Simulation summary

[HSE06] Nb₂W₂S₄TeSe₃ (No. 6) (remark: doubtful: it includes the strain energy of another functional's geometry): mixing enthalpy with respect to R3m WNbS₂Se₂ and R3m WNbS₂Te₂ = -3.232 meV atom⁻¹
[HISS+SOC] WNbS2TeSe (Pm) (remark: doubtful: it includes the strain energy of another functional's geometry): mixing enthalpy with respect to R3m WNbS₂Se₂ and R3m WNbS₂Te₂ = -7.547 meV atom⁻¹